r2SCAN meta-GGA run on Y2PdGa (P21/m), neutral Vac_Pd defect, 32-atom cell, μi = μi(pure element) finished: ΔEf = 2.4 eV
DFT (PBEsol) run on Ti3SiO8 (Cm), neutral Vac_O defect (site 3 of 8), 36-atom cell, μi = μi(pure element) finished: ΔEf = 5.8 eV
r2SCAN meta-GGA run on Mg3NiIn3Ge2 (P31m), neutral Ge_Mg defect, 27-atom cell, μi = μi(pure element) finished: ΔEf = 1.1 eV
r2SCAN meta-GGA run on GaAlBP3 (P3m1), neutral Vac_P defect (site 1 of 6), 48-atom cell, μi = μi(pure element) finished: ΔEf = 3.6 eV
rev-vdW-DF2 run on Sr2Rh4AgSn3 (P-4m2), neutral Vac_Sn defect (4-fold site), 30-atom cell, μi = μi(pure element) finished: ΔEf = 2.7 eV
r2SCAN+SOC run on La8AsTe4S3 (R-3m), neutral As_i defect, 32-atom cell, μi = μi(pure element) (remark: doubtful: it includes the strain energy of another functional's geometry) finished: ΔEf = 2.0 eV
DFT (PBEsol) run on Mg3ZnAl3Ge2 (P31m), neutral Mg interstitial, 27-atom cell, from the pure elements finished: ΔEf = 2.8 eV
rVV10 run on W4STe7 (Cm), neutral W vacancy (site 2 of 4), 24-atom cell, from the pure elements finished: ΔEf = 1.8 eV